First-principles data

According to r2SCAN on HSE06 geometries, C on Al's site next to La on Al's site in α-Al2O3 (space group R-3c) (charge -2, spin 1/2, about C1 symmetry, nucleus: Al with 3 O at 1.80 to 1.88 Å and 1 C at 2.11 Å, 2.11 Å from the atom with the most spin) has an e²qQ/h of ²⁷Al of 5.53 MHz and an atomic spin population (Voronoi partitioning) of 0.014 electrons.

At the DFT-r2SCAN level, an O atom (bonded to 2 Ga and 1 Zn; 2.88 Å from the defect) at an O vacancy holding one H (charge +1; as H on metal; the missing O was bonded to 1 Ga and 3 Zn; nearest metals Zn at 1.7 Å, Zn at 2.0 Å, Ga at 2.1 Å, Zn at 2.9 Å and Ga at 3.4 Å) in a-GaZnO (Ga:Zn = 1:1) (remark: such values missed their lab check; a learned potential made the glass) shows an electric quadrupole coupling constant C_Q of the O-17 nucleus of 5.35 MHz and a quadrupolar asymmetry parameter η<sub>Q</sub> of 0.40.

According to r2SCAN+rVV10, zinc blende Al0.67Sc0.33N with C on 2.08% of the anion sites and O on 2.08% of the anion sites (stress-free, one quasi-random Al32Sc16CN46O cell) has a cell volume divided by the number of cation sites of 23.29 Å^3.

According to r2SCAN-D4//ωB97X-D3(BJ), the gas-phase dissociative electron attachment e⁻ + PdH(hfac) → Pd(hfac) + H⁻ (hfac: hexafluoroacetylacetonato) (remark: not checked against measurements) has a thermodynamic threshold energy at 0 K of 1.60 eV.

According to harmonic transition-state theory on r2SCAN+rVV10//rev-vdW-DF2, the reaction SiHCl3* → SiHCl2* + Cl* on Si-terminated TaSi2(10-12) precovered with 7.9 Br per nm² (1.53 nm² cell) (remark: the same calculation in rev-vdW-DF2 missed its lab check on clean surfaces' barriers; the surface itself rearranges; the layer has a lower arrangement that the search missed; the layer rearranges into a higher form than its reference, and a lower one may exist; may include a further rebuilding of the surface; only an estimate, as no saddle converged) has a log10 k<sub>f</sub>(200 °C) in s⁻¹ of -17.2, a log10 k<sub>f</sub>(300 °C) in s⁻¹ of -12.2 and a log10 k<sub>f</sub>(400 °C) in s⁻¹ of -8.7.

At the optB88-vdW//rev-vdW-DF2 level, CH<sub>3</sub> on the Rh(211) surface at a hexafluoroacetylacetonate precoverage of 1.7 nm⁻² (1.78 nm² cell, hfac: hexafluoroacetylacetonate) (remark: the same calculation in rev-vdW-DF2 missed its lab check on clean surfaces; the layer has a lower arrangement that the search missed; the search may have missed a lower arrangement of the layer; the clean surface's cell may differ in width) shows a shift in adsorption energy vs. the clean surface (positive if weaker) of -0.08 eV.

According to DD-PBE0 on HSE06 geometries, Mg on B's site next to O on N's site in h-BN (space group P63/mmc) (at the measured lattice, charge +1, spin 1/2, about Cs symmetry, nucleus: B with 3 N at 1.42 to 1.45 Å, 1.42 Å from the atom with the most spin, mean of 2 alike) has an isotropic ¹¹B hyperfine coupling constant of -11.5 MHz, a dipolar hyperfine coupling T of ¹¹B (A∥ = a<sub>iso</sub> + 2T) of 2.59 MHz, a boron-11 quadrupole coupling constant (QCC) of 3.79 MHz and an atomic spin population (Voronoi partitioning) of 0.000 electrons.

According to RPBE + transition-state theory with a kT/h prefactor, a Si dangling bond with three Si back-bonds in the near-interface region of Si(001) covered by SiO<sub>2</sub> (0.7 Å into the Si from interface 2, total charge 0, reaction: Si-F + H2O → Si-OH + HF) (remark: one path at one site in one model; not checked against measurements) has a lg(k<sub>f</sub>/s⁻¹), ZPE-corrected, at 125 °C of 1.1, a lg(k<sub>f</sub>/s⁻¹), ZPE-corrected, at 400 °C of 6.2, a log10 of the reverse-reaction rate per second with zero-point vibrational energy correction, 125 °C of 3.3 and a log10 of the reverse-reaction rate per second with zero-point vibrational energy correction, 400 °C of 7.4.

At the r2SCAN on HSE06 geometries level, a Vac<sub>Ge</sub>-As<sub>Ge</sub> pair in germanium-I (at the measured lattice, charge 0, spin 1/2, about Cs symmetry, nucleus: Ge with 4 Ge at 2.44 to 2.48 Å, 2.48 Å from the atom with the most spin, mean of 2 alike) (remark: probably depends on the cell's size; sensitive to the k-mesh; rough, as it's sensitive to the k-mesh; the isotropic part lacks core polarization) shows an a<sub>iso</sub>(⁷³Ge) of -7.87 MHz and a ⁷³Ge dipolar hyperfine constant T (A∥ = a<sub>iso</sub> + 2T) of -2.28 MHz.

According to PBEsol on rescaled r2SCAN geometries, a substrate-free layer, 1.73 nm thick, parallel to the (111) plane of cubic AuAl<sub>2</sub> (purple plague) (space group Fm-3m, cubic) (15-atomic-layer slab, both surfaces Al-terminated, unrelaxed spacing of 0.87 Å to the subsurface Au layer, T = 300 K, transport along [10-1]) (remark: not checked against measurements) has a ballistic electrical conductance per unit width with a rigid -0.2 eV shift of the Fermi level of 13.7 G₀/nm, a ballistic electrical conductance per unit width with a rigid -0.1 eV shift of the Fermi level of 14.2 G₀/nm, a ballistic electrical conductance per unit width with a rigid +0.1 eV shift of the Fermi level of 13.7 G₀/nm and a ballistic electrical conductance per unit width with a rigid +0.2 eV shift of the Fermi level of 12.7 G₀/nm.

At the DFT-HSE06 level, Pd<sub>C</sub> in cubic diamond (carbon) (charge +1, spin 1/2, about C3v symmetry, nucleus: Pd with 12 C at 1.85 to 2.56 Å, part of the defect, 1.86 Å from the atom with the most spin) shows an atomic spin population (Voronoi partitioning) of 0.198 electrons, a s contribution to the site's PAW-sphere spin magnetisation of 0.001 electrons, a l = 1 component of the spin population in the atom's PAW sphere of 0.072 electrons, an atomic d spin population ρ<sub>d</sub> (PAW sphere) of 0.105 electrons and a f-electron spin density integrated over the atomic PAW sphere of 0.001 electrons.

According to PBEsol on rescaled r2SCAN geometries, a substrate-free layer, 0.86 nm thick, parallel to the (010) plane of orthorhombic PdSi (palladium monosilicide) (space group Pnma, orthorhombic) (thickness of 5 atomic planes) has a N(E<sub>F</sub>) of 0.432 states/(eV atom).